When the Ba(i) defect in monoclinic Ba2Y2O5 in C2/m (defect formation energy minimized over growth conditions) is calculated with r2SCAN with HSE06 band edges (remark: further charges may be stable), the energy of defect formation with the Fermi level at the gap centre is 1.21 eV.

We ran r²SCAN on the 193Ir Mössbauer effect in tetragonal NiIr4CuGa2 in P4/mmm and found that its Ir quadrupole splitting is 0.58 mm/s, its Vzz(Ir) is 3.56 ×10²¹ V/m² and its EFG asymmetry parameter η at the Ir site is 0.57.

When trigonal BiGeTeO6 in P-31c is calculated with r²SCAN, the number of electrons in occupied 2p states per O atom is 4.9 and the normalized first moment of the occupied O 2p projected density of states about the VBM is -4.81 eV.

We ran r2SCAN with HSE06 band edges on interstitial O in Ti3GeO8 in C222 (remark: further charges may be stable) and found that its (3+/2+) triple donor level above the valence band is 0.80 eV.

We ran r2SCAN + spin-orbit coupling on HfFeB4 in Cmmm and found that its anisotropy constant K is 0.083 MJ/m³ and its MAE is 0.027 meV per magnetic atom.

When the Li(i) defect in mazorite (barium orthophosphate) is calculated with r2SCAN with HSE06 band edges (remark: further charges may be stable), the emission bandwidth at room temperature for hole capture by a center of charge 0 is 0.52 eV.

We ran r2SCAN+rVV10 on GePO3F in P21/c and found that its 1D u_rms(Ge) at 0 K is 0.046 angstrom, its 1D u_rms(P) at 0 K is 0.045 angstrom, its 1D u_rms(O) at 0 K is 0.064 angstrom and its 1D u_rms(F) at 0 K is 0.069 angstrom.

We ran r²SCAN on rhombohedral Sc3Ni8Au in R3m and found that its Vzz(Au) is 1.46 ×10²¹ V/m², its EFG asymmetry parameter η at the Au site is 0.00, its abs(CQ) for Au is 19.3 MHz and its highest pure quadrupole resonance frequency of gold is 9.67 MHz.

When tetragonal CaAu4Ga4 in P42/nmc is calculated with r²SCAN, the abs(CQ) for Au is 171 MHz and the highest pure quadrupole resonance frequency of gold is 86.0 MHz.

We ran r2SCAN with HSE06 band edges on C on O's site in CuNbO3 in C2/m (site 4i at 0.13 0 0.44) and found that its (3+/2-) transition level above the valence band is 0.94 eV and its (3+/2-) transition level below the conduction band is 1.27 eV.

We ran r²SCAN on tetragonal ZrCrB in P4/nmm and found that its modulus of rigidity is 82.7 GPa and its AU is 4.8.

When VMn5Al4 in P4/mmm is calculated with r2SCAN + spin-orbit coupling, the anisotropy constant K is -0.096 MJ/m³ and the MAE is -0.014 meV per magnetic atom.